Computed values

compound & symmetry & system & method & remark & result \\
\hline
Sc3InGa2N6 & Cm & Zn substituting for Ga (site 2 of 2), 1 in 4 & DFT-LDA & - & theoretical largest energy gap near the Fermi level 1.349 eV; theoretical energy of the lowest unoccupied state relative to the highest occupied state 0.000 eV \\
PbSiGe₂ & P4̄m2 & gallium replacing silicon, 1-in-8 replacement & DFT (PBEsol) & doubtful & density of electronic states g(E) within roughly 0.4 eV on either side of the Fermi level 0.165 states/eV per atom \\
Na₂BaCdSb₂ & Pmc2₁ & - & DFT (PBEsol) & - & isotropic shear modulus μ (Hill approximation) 13.85 GPa; Hill-averaged Young's modulus 35.98 GPa; max. Γ phonon freq. (computed cell) 183.3 cm^-1; ν_H 0.300; longitudinal sound velocity v_l (polycrystalline) 3.139 km s⁻¹; shear sound speed (polycrystalline) 1.679 km s⁻¹ \\
TiB & Pnma & - & SCAN & - & density of electronic states g(E) within roughly 0.4 eV on either side of the Fermi level 0.492 states/eV per atom \\
HfTiSi4 & F222 & - & DFT (PBEsol) & - & density of electronic states g(E) within roughly 0.4 eV on either side of the Fermi level 0.340 states/eV per atom \\
monoclinic LiYO₂ & - & - & HSE06@PBE & - & theoretical VBM–CBM gap 5.9 eV \\
IrNiSi₂ & Pmm2 & - & DFT (PBEsol) & - & lowest zone-centre optic mode frequency (negative when imaginary) 128.4 cm^-1 \\
PtNiGe₂(010) surface & P2₁/m & 7.2 Å thick & DFT (PBEsol) & - & surface energy per unit area 1.5 J m⁻² \\
InGaSb₂ & P3m1 & titanium replacing indium, 1-in-9 replacement & DFT (PBEsol) & doubtful: the moment doesn't fit the electron count, so bands are partly filled on this k-mesh & net μ_spin per cell 0.737 Bohr magnetons; largest atomic spin magnetic moment 0.747 Bohr magnetons \\
GeBi₂Te₄ & R3̄m & neutral copper at an interstitial site, 28-atom supercell, referenced to the pure elements & optB88-vdW & doubtful: it includes the strain energy of another functional's geometry & E_f 1.1 eV \\
InGaN₂ & P4̄m2 & - & RPBE & - & max. Γ phonon freq. (computed cell) 568.1 cm^-1 \\
InGaTe₂(112̄0) surface & R3̄m & 8.5 Å thick & DFT (PBEsol) & - & mean nearest-neighbour (NN) spacing 2.793 angstrom; vertical distance between the film's topmost and bottommost nuclei 6.896 angstrom; shortest interatomic distance 2.678 angstrom \\